With r2SCAN, we obtain for BCN in Cc a G of 97 GPa and an E of 236 GPa.
Calculations on tetragonal Cr2B with r2SCAN yield a G of 205 GPa and an E of 504 GPa.
With r2SCAN+rVV10, we obtain for Cs2K2Ni3F10 in I4/mmm a G of 30 GPa and an E of 78 GPa.
Calculations on Sr4UON4 in I4/m with r2SCAN yield a G of 54 GPa and an E of 134 GPa.
With r2SCAN, we obtain for AlSiAs in P3m1 a G of 49 GPa and an E of 122 GPa.
Calculations on Ni4MnRe2As4TeO26 in P3 with r2SCAN+U+rVV10 yield a G of 62 GPa and an E of 153 GPa.
With r2SCAN, we obtain for Ta3WCo12 in Im-3m a G of 108 GPa and an E of 284 GPa.
Calculations on MoSiO5 in P212121 with r2SCAN+U+rVV10 yield a G of 57 GPa and an E of 127 GPa.